B3LYP-D4/C-PCM with 12 explicit outer waters gives the [Ta(OH)3(H2O)3]²⁺ complex in water (octahedral, singlet) a Ta–O(H) bond length (avg.) of 1.885 Å, an average Ta–OH₂ bond length of 2.160 Å, an average number of HBs donated to the outer solvating waters of 8.5 and a mean number of H-bonds accepted by the solute from the outer waters of 0.5.